Computed values

- HfNb₂Ge (hafnium niobium germanide) (space group #63), (0 0 1) slab, 6.1 Å thick: hybrid DFT (HSE06) E_vac − EF 4.15 eV